Computed values

formula & space group & functional & remark & result \\
\hline
Li2MgPbS4 & I-4 & r²SCAN & doubtful & conduction-band effective mass 0.50 m0 \\
Mg2CdHgSeTe3 & Pm & r²SCAN & - & hole conductivity effective mass (directional harmonic mean) 0.395 m0 \\
C2H6Zn & P21/c & HSE12s & - & calculated E_gap 5.58 eV \\
Na2Ag2GeSn & P-6m2 & PBEsol+SOC & - & volume per atom 20.3 A^3/atom \\